Calculated properties

formula  space group  system  functional  remark  E_f [eV]
Se9 Ta2  P-1, No. 2  neutral Se monovacancy (site 4 of 9), supercell of 44 atoms, under tantalum-rich conditions  r²SCAN+D3(BJ)-ATM  doubtful: the cell, or its vacuum, may be too small for this result  0.01
Hf1 O8 Sn3  P2, No. 3  neutral H interstitial defect, 24-atom supercell, referenced to the pure elements  N12  doubtful: it includes the strain energy of another functional's geometry  1.06
Co6 Ir1 Ni1  P-6m2, No. 187  neutral O interstitial defect, 24-atom supercell, referenced to the pure elements  PBEsol  -  0.50
Ga2 In3 P5  C2, No. 5  neutral Ga on the P site (site 3 of 3), 30-atom supercell, referenced to the pure elements  HSE06  doubtful: it includes the strain energy of another functional's geometry  3.02
Na4AgI5  R-3m  neutral I vacancy (site 2 of 3), 30-atom cell, from the pure elements  r²SCAN+rVV10  doubtful: it includes the strain energy of another functional's geometry  4.22
Ba1 Bi1 Cu1 Te3  P-1, No. 2  neutral Bi monovacancy, 36-atom supercell, referenced to the pure elements  HSE06  doubtful: it includes the strain energy of another functional's geometry  2.74
Al3 Ga1 P1 Sb3  R3m, No. 160  neutral Al monovacancy (site 2 of 3), 32-atom supercell, referenced to the pure elements  N12  doubtful: it includes the strain energy of another functional's geometry  2.19
MgTiIrRh  F-43m  neutral Ti-on-Ir antisite, 32-atom cell, from the pure elements  PBEsol  -  2.68
Cd1 Hg2 S3  Cm, No. 8  neutral Hg on the Cd site, 30-atom supercell, referenced to the pure elements  PBEsol  -  0.87
Ag3 Au12 Ti1  P4/mmm, No. 123  neutral Ag monovacancy (site 1 of 2), 32-atom supercell, referenced to the pure elements  MACE-MPA-0 (machine-learned potential)  -  0.57
Au1 Cu3 Sn4  P-3m1, No. 164  neutral Cu monovacancy (site 3 of 4), 48-atom supercell, referenced to the pure elements  PBEsol  -  0.36
YSc2Al  P4/mmm  neutral Sc-on-Al antisite, 32-atom cell, from the pure elements  PET-OMAD-S (machine-learned potential)  -  1.49
Ca2 Cu1 P2 Pd1  P-6m2, No. 187  neutral Ca monovacancy, 24-atom supercell, referenced to the pure elements  r2SCAN  doubtful  4.26
MgPt2Ga  I4/mmm  neutral Mg vacancy, 32-atom cell, from the pure elements  optB88-vdW  doubtful: it includes the strain energy of another functional's geometry  1.47
TaNb2MoCo12  I4mm  neutral Nb vacancy (site 1 of 2), 32-atom cell, from the pure elements  PBEsol  -  4.25
HfSn4S3Se7  P3m1  neutral S-on-Se antisite (site 3 of 7), 45-atom cell, from the pure elements  optB88-vdW  doubtful: it includes the strain energy of another functional's geometry  -0.39